First-principles data

compound & space group & case & method & remark & result \\
\hline
AlRh & Pm-3m, cubic & Si diffusion via vacancies, on Al's site, paired with a vacancy of Al & optB86b-vdW on r2SCAN geometries & the same calculation in r2SCAN missed its lab check & Q at fixed vacancy concentration 1.79 eV \\
AlN(0001) with F:Al(top) = 3:4 & - & etch step *AlF2 + *N + HF(g) + H2O(g) → *AlF2-F + *N-H + H2O(g) (HF splitting its H-F bond over AlF2 and N, with H2O as the proton's relay), 1.00 nm² cell & rev-vdW-DF2//r2SCAN+rVV10 & not checked against measurements; a barrierless path may exist; a higher saddle may lie on the way; a lower path may exist; the polar slab has an unscreened field; the saddle covers only a later part of the step & reaction barrier measured from the adsorbed initial state 2.35 eV; ΔE‡ measured from the separated reactants -1.34 eV \\
a-Ga-Zn-O (cation ratio Ga:Zn = 2:1) & - & O atom (bonded to 3 Ga at 1.86 to 1.89 Å), defect-free, quenched sample 5 & r2SCAN with semicore states & such values missed their lab check; a learned potential made the glass & ¹⁷O quadrupole coupling constant (C_Q) 5.53 MHz \\
reactant-complex minimum on the gas-phase potential energy surface for the protolysis PtF6 + CH3CH(CH3)OH → Pt(CH3CH(CH3)O)F5 + HF & - & triplet & ωB97X-D3(BJ) & - & d(Pt–F) for the bond broken by the reaction 2.02 Å; Pt–F Mayer BO (bond cleaved in the reaction) 0.44; d(H–O) for the bond broken by the reaction 1.17 Å; H–O Mayer BO (bond cleaved in the reaction) 0.57; Pt-O bond distance (bond that forms during the reaction) 3.67 Å; Mayer bond order of the new Pt–O bond made by the reaction 0.00 \\
a-Ga-Zn-O (cation ratio Ga:Zn = 1:2) & - & Zn atom (bonded to 4 O; 3.96 Å from the defect) at an O vacancy holding one H (charge -1; as H on metal; the missing O was bonded to 1 Ga and 3 Zn; nearest metals Ga at 1.7 Å, Zn at 1.9 Å, Zn at 2.1 Å, Zn at 2.3 Å and Ga at 3.5 Å) & LAK on r2SCAN geometries & such values missed their lab check; a learned potential made the glass; metals trap two of the electrons, and in HSE06 such forms are almost never as stable as charge +1 & ⁶⁷Zn NQCC (C_Q) 15.6 MHz \\
hydroxylated monoclinic HfO2(-111) slab carrying 2.3 bridging and 2.3 terminal OH groups per square nanometer & - & band of the antisymmetric C-H stretch of CH3 bonded to Al (2 modes per cell) at the reacting site after the step O-H* + AlMe3 → O-AlMe2* + CH4, 1.3 nm² cell & r2SCAN+rVV10 & the product may have lower forms & average length of the stretching bonds 1.096 Å; bond-parallel Cartesian force constant k_∥ between the two bonded atoms 29.5 eV/Å² \\
As vacancy with added O near the interface of Al2O3 on cation-terminated In0.5Ga0.5As(001) & - & 2.0 Å into the In0.5Ga0.5As from interface 1, the upper cation-terminated (001) face of In0.5Ga0.5As against Al2O3 & hybrid DFT (HSE06) & one site in one model; this method missed its lab check & a_iso (115In, atom with the most spin, q = 0) 6593.3 MHz \\
SnF4 bulk & I4/mmm & etch reaction SnF4(s) + 4 CF3COOH(g) → Sn(CF3COO)4(g) + 4 HF(g) & rev-vdW-DF2//r2SCAN+rVV10 & only r2SCAN+rVV10 has a lab check's verdict & net reaction energy per atom removed 1.29 eV \\
amorphous In-Ga-Zn oxide (In:Ga:Zn = 1:4:1) & - & Ga atom (neighbours O at 1.81, 1.85 and 1.87 Å; H at 1.63 Å; nearest metal Ga at 3.00 Å; 1.63 Å from the defect) at an O vacancy holding two H (charge +2; as one H on metal and a hydroxyl; the missing O was bonded to 3 Ga and 1 Zn; nearest metals Ga at 1.8 Å, Ga at 2.0 Å, Ga at 2.4 Å, Zn at 2.7 Å and Ga at 3.5 Å) & LAK ΔSCF on r2SCAN geometries & not checked against measurements; a learned potential made the glass; without the cell's charged background, about 0.2 eV higher per unit of positive charge & Ga 2p XPS binding energy shift vs. the mean over Ga atoms in the defect-free film -0.03 eV \\
Al2Pt & Fm-3m, cubic & Na substitutional on Pt, rich limits set by the pure elements or spontaneous vacancies, ignoring other compounds & RPBE on r2SCAN geometries & not checked against measurements & Na impurity formation energy in the Pt-rich limit, referenced to bulk Na 4.45 eV; Na impurity formation energy in the Al-rich limit, referenced to bulk Na 1.81 eV \\
bare Cu(111) & - & Si atom (bonded to 3 O and C) of intact adsorbed SiMe(OMe)3, coverage 1.14 per nm² & r2SCAN ΔSCF on r2SCAN+rVV10 geometries & not checked against measurements & initial-state part of the Si 2p3/2 shift (relative to Si bonded to 3 O and C in gaseous SiMe(OMe)3, after adding the adsorbate-free surface's work function) 1.95 eV \\
ZrB2 & P6/mmm, hexagonal & F(i) migration, at the highest saddle for diffusion in three dimensions, F next to 2 B & DFT (r2SCAN) & - & minimum F-B distance 1.49 Å; distance from F to the nearest ideal B lattice site 0.99 Å; jump length of F 1.34 Å \\